We ran MVS on half-Heusler GdPdSb and found that its net moment is 2.3 μB/atom.